First-principles data

Ca-La-Pd compound Ca5LaPd6 [Cmmm] by DFT-r2SCAN → atomic volume 22.2 Å^3/atom